First-principles data

1. interstitial oxygen near the interface of SiO2 with Si0.5Ge0.5(001) pseudomorphically strained to Si, 2.4 Å inside a-SiO2 from interface 1, Si coordination number 2 (q = 0) and 2 (q = -2): r2SCAN meta-GGA (remark: one site in one model; one charge is only metastable; the defect moves or rebonds away from this site; its depth differs with its charge; the same calculation in HSE06 missed its lab check) transition level above valence band of Si0.5Ge0.5 (0/-1) -0.49 eV